Simulation summary

Within HSE06, the Si-O pair (Si_Hf–O_i) in ordered Hf0.5Zr0.5O2 in No. 7 (polar orthorhombic phase, Hf and Zr in alternate (001) planes, charge +1, spin 1/2, about C1 symmetry, nucleus: Zr with 7 O at 2.03 to 2.31 Å, 2.91 Å from the atom with the most spin) (remark: this charge is never the stable one; the isotropic part is numerically unsure by about 3 MHz; the isotropic part lacks core polarization) is found to have an a_iso(⁹¹Zr) of -2.51 MHz.
Within PBEsol, AlN in F-43m (in tension along [100], other stresses relaxed) is found to have a true axial stress σt under 15% tensile strain of 37.9 GPa, a true axial stress σt under 17.5% tensile strain of 45.2 GPa and a true axial stress σt under 20% tensile strain of 52.3 GPa.
Within r2SCAN with semicore states, an In atom (bonded to 5 O at 2.09 to 2.23 Å) in amorphous In-Ga-Zn-O (In:Ga:Zn = 3:1:1) (pristine, quenched model 5) (remark: such values missed their lab check, which had only other elements; a learned potential made the glass) is found to have a ¹¹⁵In C_Q of -228 MHz.
The removal of one surface atom as Ge(g) on initially bare Si0.5Ge0.5(100), with buckled dimers (p(2×2)), after adsorbing 13.1 O per nm² (1.23 nm² cell) was studied in RPBE//r2SCAN+rVV10 (remark: not checked against measurements; a rebuilt layer, which a real surface needn't reach; an upper bound; one random arrangement of the alloy), where its ΔE_removal at the most favorable site found, with any ligands drawn from the surface equals 3.78 eV.
Within PBEsol ΔSCF on r2SCAN geometries, the S-Li pair (S_O–Li_i) in baddeleyite-type hafnia (charge +1, on the O site with 3 Hf at 2.04 to 2.14 Å, atom: S with 5 Hf at 2.37 to 3.27 Å, 7 O at 2.66 to 2.98 Å and 1 Li at 2.68 Å, part of the defect) (remark: such values missed their lab check, which had only other elements) is found to have a S 2p core-level binding energy shift relative to substitutional S on the O site in charge state 0 of 0.25 eV.
gaseous Ru((CH3)3CNH)F4 was studied in r2SCAN-D4//ωB97X-D3(BJ), where its energy of the quartet relative to the doublet equals 14.0 kJ/mol.
Within r2SCAN, the Au-S pair (Au_Si–S_Si) in silicon (total magnetic moment 1 μB for q = 0 and 0 μB for q = -1) (remark: such values missed their lab check) is found to have an effective mode energy in charge state 0, one-dimensional 0/-1 configuration coordinate of 16 meV, a relaxation energy in charge state -1, from the equilibrium geometry of charge state 0 of 0.10 eV, a Huang–Rhys factor S for relaxation in charge state -1 from the geometry of charge state 0 of 6.6 and an effective mode energy in charge state -1, one-dimensional 0/-1 configuration coordinate of 15 meV.
Within RPBE//rev-vdW-DF2, the Langmuir–Hinshelwood step SiH4* + F* → SiH3* + HF* on F-precovered (17.7 F per nm²), Si-terminated Mo3Si(110) (slab area 1.35 × 10⁻¹⁴ cm² per cell) (remark: the surface itself rearranges; the layer rearranges into a higher form than its reference, and a lower one may exist; only an estimate, as no saddle converged) is found to have an activation energy of the reverse reaction from the separately adsorbed products of 1.20 eV.
Within rev-vdW-DF2, the reaction SiHCl3* → SiHCl2* + Cl* on Ni/Si-terminated NiSi(111) precovered with 2.6 PF3 per nm² (1.16 nm² cell) (remark: the layer rearranges into a higher form than its reference, and a lower one may exist; the saddle is mainly another motion than the bond's breaking) is found to have a r(Cl···Si) of the scissile bond in the transition structure of 2.10 Å, a magnitude of the TS imaginary frequency with the slab atoms held fixed of 87 cm^-1, a q_ads(TS), net Bader charge of -0.11 e and a ZPVE correction to the forward barrier height of -0.04 eV.
Cl/In0.5Ga0.5As(110) with 2.7 Cl atoms nm⁻² adsorbed on the originally clean surface (periodic surface cell, 1.46 nm² in area) was studied in r2SCAN+rVV10 (remark: a rebuilt layer, which a real surface needn't reach; from a provisional projection; the alloy is an ordered stand-in), where its mean ICOHP of the intact Ga–As back bonds before modification, for surface Ga bonded to 1 Cl of the added atoms equals -5.44 eV and its ⟨ICOHP⟩ of intact Ga–As backbonds, after modification, surface Ga with 1 added Cl equals -5.07 eV.
A Sr atom occupying a Ga lattice site (Sr_Ga) in CuAu-ordered Ga0.5Al0.5As (atomically ordered alloy, growth limit most favourable to defect formation, strontium and gallium chemical potentials of -2.57 and -0.8 eV, respectively, measured from the elements) was studied in r2SCAN with HSE06 band edges (remark: not converged with the cell's size; not checked against measurements), where its formation energy E_f of the defect with charge 0 for a Fermi level at the top of the valence band equals 2.90 eV, its formation energy E_f of the defect with charge -1 for a Fermi level at the top of the valence band equals 3.43 eV and its formation energy with the Fermi level at midgap equals 2.50 eV.
Cu substituting for Al at the Σ7 (321)[-111] symmetric tilt grain boundary in CsCl-type NiAl (Γ = 1/0.92 atoms/nm²) was studied in PBEsol (remark: not checked against measurements), where its ΔE_seg for the lowest-energy segregation site, bulk NiAl substitutional reference (negative = attractive) equals -0.36 eV.
the reaction Al(CH3CH(CH2)CH3)(Me-amd)* → Al(Me-amd)* + CH3CH(CH2)CH3* on Al/Cu-terminated θ-CuAl2(101) (Me-amd: N,N'-dimethylacetamidinate) was studied in harmonic transition-state theory on optB88-vdW//rev-vdW-DF2 (remark: the same calculation in rev-vdW-DF2 missed its lab check on barriers), where its 200 °C forward rate constant, log10(k/s⁻¹) equals 5.9, its 300 °C forward rate constant, log10(k/s⁻¹) equals 7.1, its 400 °C forward rate constant, log10(k/s⁻¹) equals 8.0 and its log10 of the reverse rate constant in s⁻¹ at 300 °C, per site at unit coverages equals 9.9.
CHC* → CH* + C* on the Mo/Si-terminated (110) facet of tetragonal MoSi2 was studied in harmonic transition-state theory on RPBE//rev-vdW-DF2, where its 200 °C forward rate constant, log10(k/s⁻¹) equals 0.0, its 300 °C forward rate constant, log10(k/s⁻¹) equals 2.3, its 400 °C forward rate constant, log10(k/s⁻¹) equals 3.9 and its log10 of the reverse rate constant in s⁻¹ at 300 °C, per site at unit coverages equals -4.7.
Within HSE06, a Zr atom occupying a Ga lattice site (Zr_Ga) in gallium phosphide (ground-state structure at each charge state q) (remark: not checked against measurements) is found to have a formation energy change ΔE_form at the VBM for defect charge -1 and a -1.5% hydrostatic change in cell volume of 103 meV, a formation energy change ΔE_form at the VBM for defect charge -1 and a +1.5% hydrostatic change in cell volume of -101 meV, an E_f(ε) − E_f(0) for charge state q = -1 with EF at the VBM, biaxial strain ε = -2% in the (001) plane, most favorable orientation of 57 meV, an E_f(ε) − E_f(0) for charge state q = -1 with EF at the VBM, biaxial strain ε = +2% in the (001) plane, most favorable orientation of -306 meV, a change in defect formation energy at -1% strain under uniaxial stress along [110] for charge state -1, most favorable orientation, Fermi level at the VBM of -25 meV and a change in defect formation energy at +1% strain under uniaxial stress along [110] for charge state -1, most favorable orientation, Fermi level at the VBM of -75 meV.
Within B3LYP-D4/C-PCM, Si–H bond cleavage in Si(SiH3)3-H (Si cluster model) by H2O in aqueous solution (pure water, 2 explicit water molecules added, direct reaction, no adduct formed) (remark: this method missed its lab check) is found to have a Gibbs energy change at 25 °C on going from the structure at the foot of the ωB97M-V barrier to the one at its top of 166.4 kJ/mol.